With r²SCAN+rVV10, we obtain for a freestanding (211)-oriented antipolar Pbca Hf0.5Zr0.5O2 thin film with a thickness of 5 cation layers (indexed on a 10.0 × 5.2 × 5.1 Å cell, Hf and Zr in alternate planes, bare) (remark: not checked against measurements) a surface energy γ (mean of both faces) of 1.56 J/m^2, an excess energy over the monoclinic bulk crystal (space group P21/c) of 460.3 meV per cation, an E(parent bulk) − E(monoclinic P21/c bulk) of 21.6 meV per cation and an absolute vacuum-level difference between the two surfaces of 0.05 eV.